portlandite (CaH2O2), biaxial ε∥ = +0.75%, (0001) plane
functional: PBE+D3(BJ)
hole effective mass mh* harmonically averaged over directions: 1.263 m_0
total energy per atom referenced to zero strain: 0.294 meV/atom
average in-plane stress (tensile positive): 0.970 GPa

Al2 Ga4 P3 Sb3 [P-4m2], at the lattice parameters of Ga4Al2P3As3
functional: LDA
hole effective mass mh* harmonically averaged over directions: 0.180 m_0